Calculated properties

Q: What does HISS give for a Ga vacancy near the interface of Al2O3 on Ga-terminated GaAs(001) (0.8 Å into the GaAs from interface 1, the upper cation-terminated (001) face of GaAs against Al2O3, at a site bonded to 2 As + 2 O) (remark: one site in one model; includes a wider rearrangement of the stack; not converged with the cell's size; the same calculation in HSE06 missed its lab check)?
A: The +1/-1 CTL relative to the GaAs VBM is 0.32 eV.

Q: What does DFT-r2SCAN give for a Ga atom (bonded to 4 O; 2.86 Å from the defect) at an O vacancy (charge +2; the missing O was bonded to 2 In and 1 Ga; nearest metals Ga at 2.1 Å, In at 2.2 Å, In at 2.4 Å, Ga at 2.9 Å and Ga at 3.4 Å) in amorphous oxide of In and Ga in the atomic ratio 1:2 (remark: such values missed their lab check; a learned potential made the glass)?
A: The ⁷¹Ga QCC (C_Q) is -14.4 MHz and the EFG asymmetry parameter η is 0.41.

Q: What does TASK give for a single O vacancy near where Al2O3 meets the As-terminated (001) face of In0.5Ga0.5As (3.6 Å into the amorphous Al2O3 from interface 2, the lower As-terminated (001) face of In0.5Ga0.5As against Al2O3, at a site bonded to 3 Al) (remark: one site in one model; a metastable level in HSE06; includes a wider rearrangement of the stack; not converged with the cell's size; the same calculation in HSE06 missed its lab check)?
A: The +1/0 CTL relative to the In0.5Ga0.5As VBM is 0.20 eV.

Task: estimate the PBEsol ΔSCF on r2SCAN+rVV10 geometries result for an F atom (bonded to C; one of 6 alike) of intact adsorbed hexafluoroacetylacetone (enol) on bare GaN(10-10) (coverage 1.01 per nm²) (remark: its lab check passed, but had no case like this; at best metastable, as a reacted form is lower).
Answer: E_B(F 1s) (adsorbate-free surface E_vac = 0, calibrated to one experimental line) 692.72 eV

Q: What does DFT-r2SCAN give for a missing indium atom near the interface of In0.5Ga0.5As coherently grown on InP(001) (2.2-Å depth into In0.5Ga0.5As relative to interface 1, bonded to 4 As atoms) (remark: one site in one model; one charge is only metastable; the defect moves or rebonds away from this site; the same calculation in HSE06 missed its lab check)?
A: The +3/+2 CTL relative to the In0.5Ga0.5As VBM is -0.13 eV, the +3/+1 CTL relative to the In0.5Ga0.5As VBM is -0.36 eV and the +2/+1 CTL relative to the In0.5Ga0.5As VBM is -0.58 eV.

Q: What does DFT-HSE06 give for Hf on Al's site next to interstitial H in theta-Al2O3 in C2/m (charge -1, spin 1/2, on the Al site with 6 O at a mean 1.93 Å, about Cs symmetry, nucleus: O with 2 Al at 1.75 Å and 1 Hf at 2.16 Å, 2.16 Å from the atom with the most spin)?
A: The principal component of A(¹⁷O) with the smallest absolute value is -21.1 MHz, the ¹⁷O HFC principal value A_ii (second largest in magnitude) is -21.2 MHz, the largest-magnitude principal value of the ¹⁷O hyperfine tensor is -28.6 MHz and the core-polarisation term of the isotropic ¹⁷O HFCC is 1.19 MHz.

Task: estimate the optB88-vdW//rev-vdW-DF2 result for SiHCl3 adsorbed on Si-terminated MnP-type RhSi(011) (axes b < a < c) precovered with 3.8 PF3 per nm² (1.58 nm² cell) (remark: the same calculation in rev-vdW-DF2 missed its lab check on clean surfaces; it binds differently on the clean surface).
Answer: ΔE_ads relative to the clean surface (positive = weaker adsorption) 0.01 eV

Task: estimate the RPBE on rescaled r2SCAN geometries result for one additional C atom incorporated in an amorphous Ru72B28 matrix (one cell, maximum saddle on the easiest long-range path, surrounding Ru at 1.87, 1.91, 1.96, 2.22 Å, zero-point energy excluded) (remark: not checked against measurements; a most stable site has a host atom moved to another place, and a lower one may have been missed; for H in metallic glasses such barriers are mostly above the measured ones; a learned potential made the glass).
Answer: diffusion energy barrier 1.38 eV

Q: What does LDA on r2SCAN+rVV10 geometries give for an unsupported 2-cation-layer HfO2 (110) slab cleaved from the tetragonal P42/nmc phase (lattice allowed to relax in the film plane, areas evaluated as cut, nothing adsorbed, axes of the 3.6 × 3.6 × 5.2 Å cell) (remark: not checked against measurements)?
A: The energy of the uncleaved crystal above the bulk monoclinic phase (space group P21/c) is 114.6 meV per cation.

Q: What does DFT-HSE06 give for a Si atom (bonded to 4 O at 1.57 to 1.70 Å; 3.5 Å from the defect's centre; 0.9 Å into the amorphous Hf0.5Zr0.5O2 from the SiO2/Hf0.5Zr0.5O2 interface nearest the channel's lower face) at an O vacancy (charge +2; 2.3 Å into the amorphous SiO2 from the SiO2/Hf0.5Zr0.5O2 interface nearest the channel's lower face) in a stack of Si(001)/SiO2/Hf0.5Zr0.5O2 stack (remark: one small model of the interface; includes a wider rearrangement of the stack; atoms move off their sites)?
A: The ground-state IAO charge of Si is 1.73 e.

Q: What does r2SCAN+rVV10 give for a surface Si atom (bonded to 3 Si, and to C of the adsorbate; level with the adsorbate-free surface's top heavy atom) beside the adsorbed product of the step Si-H* + CoCp2 → Si-C5H5* + CoH(C5H5) on dimerized Si(100) (2×1) with a monolayer of H, one on each dimer atom (adsorbed at an areal density of 0.85/nm²) (remark: the product may have lower forms)?
A: The min. Si-Si bond distance is 2.36 Å, the max. Si-Si bond distance is 2.40 Å and the surface–adsorbate Si–C bond length is 1.93 Å.

Q: What does rev-vdW-DF2 give for the reaction Ru(C6H6)(chd)(g) + 6 Al(C2H5)3(g) → RuAl6(s) + 2 C6H6(g) + 9 C2H4(g) + 9 C2H6(g) + H2(g) (chd: 1,3-cyclohexadiene) (remark: this method missed its lab check, putting depositions too far uphill)?
A: The ΔE_rxn (electronic) is -2.09 eV, the Gibbs free energy change at 200 °C for gaseous reactants and products each at 1 bar is -10.91 eV, the Gibbs free energy change at 300 °C for gaseous reactants and products each at 1 bar is -12.61 eV and the Gibbs free energy change at 400 °C for gaseous reactants and products each at 1 bar is -14.27 eV.

Q: What does DFT-r2SCAN give for an O atom (bonded to 2 In and 1 Zn; 3.59 Å from the defect) at an O vacancy with one H 2.5 Å away (charge -1; as H on metal; the missing O was bonded to 2 In and 2 Zn; the metals nearest to the vacant site are In at 1.7 Å, Zn at 1.8 Å, In at 2.1 Å, Zn at 2.3 Å and Ga at 3.4 Å) in low-density amorphous structure of InGaZnO4 at 5.24 grams per cubic centimetre (remark: such values missed their lab check; a learned potential made the glass; it may ionize in a larger cell; metals trap two of the electrons, and in HSE06 such forms are almost never as stable as charge +1)?
A: The ¹⁷O quadrupolar coupling constant C_Q is 4.80 MHz and the EFG asymmetry parameter η is 0.49.

Q: What does binary-encounter-Bethe (BEB) theory on G0W0 levels//ωB97X-D3(BJ) give for gaseous GeHI2 (name: diiodogermyl radical) (remark: not checked against measurements)?
A: The electron energy at the ionization cross section maximum is 52 eV.

Q: What does DFT-r2SCAN give for Au_Ga substitutional defect at a 90° Shockley partial with As core in cubic gallium monoarsenide in F-43m, No. 216 (Burgers vector 1/6⟨112⟩, line along ⟨110⟩, glide plane (111), core structure: glide set, with the double-period reconstruction, one defect per 16.0 Å of line) (remark: not checked against measurements)?
A: The charge transition level ε(+1/0) in the bulk, relative to the VBM is 0.02 eV, the charge transition level ε(0/-1) in the bulk, relative to the VBM is 0.27 eV and the charge transition level ε(-1/-2) in the bulk, relative to the VBM is 0.57 eV.

Q: What does HSE06 on r2SCAN geometries give for Mo_Si at a 30° Si-core Shockley partial on the (0001) basal plane of hexagonal carborundum in P63mc, No. 186 (4H polytype, Burgers vector 1/3⟨1-100⟩, line along ⟨11-20⟩, glide plane (0001), core structure: glide set, with its core atoms paired along the line, one defect per 12.3 Å of line) (remark: not checked against measurements)?
A: The equilibrium charge state q at the dislocation core for E_F = E_VBM + E_g/2 is 0.00 e, the equilibrium charge state q in the bulk for E_F = E_VBM + E_g/2 is 0.00 e, the (+1/0) transition level above the bulk valence band maximum for the defect at the dislocation core is 1.28 eV, the (0/-1) transition level above the bulk valence band maximum for the defect at the dislocation core is 2.70 eV, the charge transition level ε(+2/+1) in the bulk, relative to the VBM is 0.54 eV and the charge transition level ε(+1/0) in the bulk, relative to the VBM is 1.19 eV.

Task: estimate the LAK on r2SCAN geometries result for a Ga atom (bonded to 4 O; 3.75 Å from the defect) at an O vacancy holding one H (charge -1; as H on metal; the missing O was bonded to 2 In and 1 Ga; nearest metals Ga at 1.9 Å, In at 2.3 Å, In at 2.3 Å, In at 3.3 Å and In at 3.5 Å) in amorphous indium gallium zinc oxide with an atomic ratio of In:Ga:Zn = 3:2:1 (remark: such values missed their lab check; a learned potential made the glass; it may ionize in a larger cell; metals trap two of the electrons, and in HSE06 such forms are almost never as stable as charge +1).
Answer: ⁷¹Ga QCC (C_Q) 8.0 MHz

Task: estimate the HSE06 ΔSCF on r2SCAN+rVV10 geometries result for a surface Zn atom (bonded to 2 F and 3 O; 1.3 Å below the adsorbate-free surface's top heavy atom) beside reacted XeF2 (split into FXe (on O) and F (on Zn)) on fluorinated wurtzite-phase ZnO(10-10) carrying 11.9 F/nm² (adsorbed at an areal density of 0.75/nm²) (remark: its lab check passed, but had no case like this; the surface is metastable, as it has a lower form; other products may be lower).
Answer: ΔE_B(Zn 2p3/2) relative to the substrate line 0.55 eV

Task: estimate the DFT-HSE06 result for Cd on the Ga site in monoclinic gallium sesquioxide (charge +1, spin 1, on the Ga site with 6 O at a mean 2.00 Å, about Cs symmetry, nucleus: Ga with 6 O at 1.93 to 2.04 Å, 2.01 Å from the atom with the most spin, mean of 2 alike).
Answer: e²qQ/h for ⁶⁹Ga 10.1 MHz, EFG asymmetry parameter η 0.20, net spin within the atom's Voronoi cell -0.005 electrons, s-orbital spin population in the atom's PAW sphere -0.003 electrons, p-orbital spin population in the atom's PAW sphere -0.004 electrons and N_d↑ − N_d↓ in the atom's PAW sphere 0.001 electrons

Task: estimate the rev-vdW-DF2 result for the reaction AlCpCl2* → AlCl2* + (Cp)* on Al-terminated D023-ZrAl3(110).
Answer: Al-C bond length in the transition state (breaking bond) 2.40 Å, modulus of the imaginary harmonic frequency of the transition structure on a rigid slab 32 cm-1, net adsorbate charge at the transition state from Bader analysis -1.41 e and ΔE_ZPE‡ for the forward reaction -0.04 eV

Q: What does HSE06 ΔSCF on r2SCAN geometries give for an O atom (neighbours Ga at 1.82 Å (which has 4 O), Zn at 1.90 Å (4 O), In at 2.21 Å (6 O), In at 2.63 Å (6 O)) in amorphous indium gallium zinc oxide with an atomic ratio of In:Ga:Zn = 2:1:3 (non-defective cell, melt-quench realization 3) (remark: not checked against measurements; a learned potential made the glass)?
A: The O 1s core-level shift (CLS) from the mean O binding energy in the pristine film is 0.25 eV.

Task: estimate the PBE0-D3(BJ)/SMD//B3LYP-D4 result for the reaction of H3PO4 with Y(OH)2(H2O)–OY(OH)2(H2O) (model compound for Y2O3) that cleaves the Y–O linkage in aqueous solution (with 3 extra explicit water molecules and 1 M etchant, route where the new group first attaches to the metal) (remark: this method missed its lab check; the change with temperature is unreliable; the metal has fewer neighbors than in many solids, so may react far more easily than its film; the metal may hold too few waters; ωB97M-V's barriers on metals are below measured ones; forms with a further bridge, which can be much lower, were left out).
Answer: log10 of the Eyring rate constant per bond (s⁻¹) at 80 °C and 1 M etchant 4.9 and log10 of the Eyring rate constant per bond (s⁻¹) at 160 °C and 1 M etchant 6.3

Task: estimate the rev-vdW-DF2 result for an ordered monolayer of the phosphonic acid C8H19O3P (R-PO(OH)2 → RPO3H* + ½ H2, R = octyl) on bare CoSi2(111), ending in a Si-Co-Si trilayer (4.1 × 10¹⁴ molecules/cm², 2 per cell) (remark: not checked against measurements; a packing that reacted further is lower, so the layer may not last; a proton has passed between the heads, so the equation gives their average form; includes a rearrangement of the surface).
Answer: energy change per molecule on reaction of the gas with the uncoated surface (negative if energy is released) -2.57 eV and reaction energy per unit area relative to the uncoated surface and gas-phase molecules (negative = favorable) -10.5 eV/nm²

Task: estimate the DFT-r2SCAN result for an O atom (bonded to 1 In and 2 Ga; 2.60 Å from the defect) at interstitial H (charge -1; as H on metal; nearest metals In at 1.8 Å, In at 2.0 Å, Ga at 2.8 Å, Ga at 2.8 Å and In at 3.2 Å) in amorphous oxide of In and Ga in the atomic ratio 1:5 (remark: such values missed their lab check; a learned potential made the glass; usually not the lowest form at this charge; includes a lasting rearrangement of the glass).
Answer: ¹⁷O quadrupolar coupling constant C_Q 4.85 MHz and EFG asymmetry parameter η 0.23